First-principles data

[RPBE//rev-vdW-DF2] cyclo-CCH2CH2CHCHCH2CH2CH adsorption structure on Ir(211) (remark: the same calculation in rev-vdW-DF2 missed its lab check): formation energy (against CH4(g) and H2(g)) = 8.14 eV